Computed values

| formula | symmetry | expt. | method | formation energy [eV per atom] |
|---|---|---|---|---|
| Sm₄O₄Se₃ | Amm2 | - | DFT (r2SCAN) | -3.07 |
| LiPdSn₂ | Fm3̄m | - | DFT (r2SCAN) | -0.32 |
| scheelite-type sodium pertechnetate | - | - | r2SCAN+rVV10 | -1.79 |
| Tl2Ag2ThTe4 | C2/m | - | r2SCAN+rVV10 | -0.68 |
| Sr₂InGe | Amm2 | - | r2SCAN+rVV10 | -0.66 |
| Sr₃Al₂O₅Te | P2₁3 | - | DFT (r2SCAN) | -2.99 |
| Y₂PaC₂H₃ | R3̄m | - | DFT (r2SCAN) | -0.69 |
| Ca₃SbN | P6₃/mmc | - | DFT (r2SCAN) | -1.29 |
| In₅Sb | C2/m | - | r2SCAN+rVV10 | -0.02 |
| KBa2Au3 | P-3m1 | - | DFT (r2SCAN) | -0.63 |
| BaAl2O4 | Cm | BaAl2O4 (hexagonal, P63): formation enthalpy -2324.2 kJ/mol (298 K) | DFT (PBEsol) | -3.02 |
| LiCrSe₂ | R3̄m | - | DFT (r2SCAN) | -1.10 |
| YAgSe₂ | P3̄m1 | - | r2SCAN+rVV10 | -1.41 |
| CaGaF₅ | C2/c | - | DFT (r2SCAN) | -3.48 |
| Cu₃Tl₂Ga₁₀ | I4/mmm | - | DFT (PBEsol) | -0.05 |
| Zr₃Cu₃Sb₄ | I4̄3d | - | DFT (r2SCAN) | -0.31 |
| WO₂F | Imma | - | r2SCAN+rVV10 | -2.46 |
| Ba3Sc2O5Te | P4/mmm | - | DFT (r2SCAN) | -3.21 |
| Ba5As4 | Cmce | - | r2SCAN+rVV10 | -1.38 |
| Cs₂GeBr₆ | Fm3̄m | - | r2SCAN+rVV10 | -1.31 |
| Rb2TlSbI6 | P-1 | - | r2SCAN+rVV10 | -0.96 |
| LiRe₂Rh₃ | P6̄m2 | - | DFT (r2SCAN) | -0.10 |
| Li2HfP2 | P-3m1 | - | DFT (r2SCAN) | -1.07 |
| CuAu-ordered copper aluminum diselenide | - | - | hybrid DFT (HSE06) | -0.80 |
| MgPd₂Sn | Fm3̄m | - | DFT (r2SCAN) | -0.66 |
| ScTlPo₂ | R3̄m | - | DFT (r2SCAN) | -0.85 |
| scandium(III) selenide | R3̄ | - | DFT (PBEsol) | -1.71 |
| NaAg₂Sn | Fm3̄m | - | DFT (r2SCAN) | -0.08 |
| NaNbN₂ | Cm | - | DFT (r2SCAN) | -0.99 |
| Bi2GeTe3 | P4/mmm | - | r2SCAN+D4 | -0.05 |
| Sc₂HfZrN₄ | P4/mmm | - | DFT (r2SCAN) | -2.11 |
| TiTeSe | P2₁/m | - | DFT (r2SCAN) | -1.06 |